Compound, Space group, Method, Remark, Enthalpy of formation [eV/atom], lab value
V3Al3N8, No. 174, PET-OMat-S (machine-learned potential), -, -0.91, -
SnVSe4, No. 164, r²SCAN, doubtful: it includes the strain energy of another functional's geometry, -0.56, -
Ge3Si3N8, No. 9, WC, doubtful: it includes the strain energy of another functional's geometry, -0.74, -
GaAlNP, Pm, GGA-PBEsol, -, -0.48, -
CoTiGe2Si2, No. 160, PW91, -, -0.22, -
TiSiC2, No. 160, PET-OMat-S (machine-learned potential), -, -0.07, -
Gd2RuGa3, P63/mmc, PBE+U, -, -0.59, -
RuTiCN, P3m1, SevenNet-l3i5 (machine-learned potential), -, -0.39, -
Sr2IrO4, I4/mmm, GGA-PBE, -, -1.94, -
NbN, Fm-3m, GGA-PBEsol, -, -1.20, NbN (hexagonal): formation enthalpy -56.8 kcal/mol
Zr2HfN3, No. 164, PET-OMat-S (machine-learned potential), -, -1.77, -
orthorhombic GeTe, -, rev-vdW-DF2, -, -0.09, GeTe (R3m): formation enthalpy -32.64 kJ/mol (298 K)